{"formula": "Zn in place of one Si atom 5.6 Å below the Si-terminated ZrSi2(021) surface", "case": "axes c < a < b", "xc": "BEEF-vdW on rescaled rev-vdW-DF2 geometries", "remark": "the same calculation in rev-vdW-DF2 missed its lab check on pure metals", "substitutional formation energy E_form (Zn supplied by solid zinc, Si removed to solid silicon) [eV]": 0.75}
{"formula": "single Sc_Si substitution 5.1 Å below the Si-terminated (021) surface of C49-TiSi2", "case": "axes a < c < b", "xc": "RPBE on rescaled rev-vdW-DF2 geometries", "remark": "the same calculation in rev-vdW-DF2 missed its lab check on pure metals; the real surface would probably be partly covered by its own adatoms", "substitutional formation energy E_form (Sc supplied by solid scandium, Si removed to solid silicon) [eV]": 1.39}
{"formula": "Ir in place of one Ti atom 4.2 Å below the TiN(100) surface", "xc": "BEEF-vdW on rescaled rev-vdW-DF2 geometries", "remark": "the same calculation in rev-vdW-DF2 missed its lab check on pure metals", "substitutional formation energy E_form (Ir supplied by solid iridium, Ti removed to solid titanium) [eV]": 6.68}
{"formula": "Sn-substituted hexagonal MoSi2(10-11) (one Mo site, 2.4 Å below the Si-terminated surface)", "xc": "r2SCAN+rVV10 on rescaled rev-vdW-DF2 geometries", "remark": "the same calculation in rev-vdW-DF2 missed its lab check on pure metals; metastable, as a structure with a displaced host atom lies over 1 eV lower", "substitution energy referenced to solid α-Sn and solid Mo [eV]": 4.87, "segregation energy relative to the equivalent site 4.6 Å below the surface (negative if this site is favored) [eV]": -0.74}
{"formula": "Ag substituting for one Ni atom 1.7 Å beneath the (100) surface of ferromagnetic Ni", "xc": "RPBE on rescaled rev-vdW-DF2 geometries", "remark": "the same calculation in rev-vdW-DF2 missed its lab check on pure metals", "E_sub (Ag from Ag(s), Ni to FM Ni(s)) [eV]": 1.22, "segregation energy relative to the equivalent site 5.2 Å below the surface (negative if this site is favored) [eV]": 0.12}
{"formula": "Ge in place of one Ti atom 5.1 Å below the Si/Ti-terminated Ti5Si3(0001) surface", "case": "Ge relaxes off the site", "xc": "r2SCAN+rVV10 on rescaled rev-vdW-DF2 geometries", "remark": "the same calculation in rev-vdW-DF2 missed its lab check on pure metals; the slab may have a lower magnetic state", "substitutional formation energy E_form (Ge supplied by solid germanium, Ti removed to solid titanium) [eV]": 2.57}
{"formula": "Be_Ti in a-TiSi", "case": "mean over sites", "xc": "RPBE on r2SCAN geometries", "remark": "not checked against measurements; a learned potential made the glass", "substitution energy with bulk Be and bulk Ti as reference states [eV]": 1.68}
{"formula": "one antimony atom incorporated on the cobalt sublattice of CoSi2 at 3.8 Å below the Co/Si-terminated (110) face", "xc": "rev-vdW-DF2", "remark": "this method missed its lab check on pure metals", "Sb-for-Co substitutional energy with μ(Sb) = E(SbH3, gas) − (3/2)E(H2, gas) and μ(Co) = E(FM bulk Co) per atom [eV]": 2.41}
{"formula": "single Rh_Ir defect on a site 0.7 Å under the stepped (211) surface of Ir", "xc": "r2SCAN+rVV10 on rescaled rev-vdW-DF2 geometries", "remark": "the same calculation in rev-vdW-DF2 missed its lab check on pure metals", "substitutional formation energy E_form (Rh supplied by solid rhodium, Ir removed to solid iridium) [eV]": -0.08, "segregation energy relative to the equivalent site 4.6 Å below the surface (negative if this site is favored) [eV]": 0.00}
{"formula": "Ru(10-11) with one Ru atom 4.4 Å below the surface replaced by Ag", "xc": "BEEF-vdW on rescaled rev-vdW-DF2 geometries", "remark": "the same calculation in rev-vdW-DF2 missed its lab check on pure metals", "substitutional formation energy E_form (Ag supplied by solid silver, Ru removed to solid ruthenium) [eV]": 1.86}
{"formula": "Rh_W defect 5.1 Å beneath the Si-terminated surface of tetragonal WSi2(112)", "xc": "rev-vdW-DF2", "remark": "this method missed its lab check on pure metals", "substitutional formation energy E_form (Rh supplied by solid rhodium, W removed to solid tungsten) [eV]": 0.06}
{"formula": "S_Co in CoAl(110) (Al/Co-terminated, site depth 2.1 Å)", "case": "S relaxes off the site", "xc": "rev-vdW-DF2", "remark": "this method missed its lab check on pure metals; metastable, as a structure with a displaced host atom lies lower", "E_sub (S vs. H2S(g) − H2(g), Co vs. FM solid Co) [eV]": 1.31, "segregation energy relative to the equivalent site 4.1 Å below the surface (negative if this site is favored) [eV]": -1.31}
{"formula": "H in place of one Al atom 1.1 Å below the Al-terminated Al3Ti(110) surface", "case": "H sits at the side of the vacancy, whose formation is included", "xc": "r2SCAN+rVV10 on rescaled rev-vdW-DF2 geometries", "remark": "the same calculation in rev-vdW-DF2 missed its lab check on pure metals", "defect formation energy of substitutional H at Al site, referenced to gaseous ½ H2 and elemental solid Al [eV]": 1.87, "segregation energy relative to the equivalent site 4.0 Å below the surface (negative if this site is favored) [eV]": -0.24}
{"formula": "Mg_Ti in a-Ru50Ti50", "case": "mean over sites", "xc": "PBEsol on r2SCAN geometries", "remark": "not checked against measurements; a learned potential made the glass; only 1 site gave a value", "substitution energy with bulk Mg and bulk Ti as reference states [eV]": 1.23}